Computed values

We ran HSE03 on L12 ZrRh3 ((111) biaxial strain, ε = +1.2%) and found that its lowest optical phonon at the zone centre (negative if imaginary) is 152.7 cm⁻¹.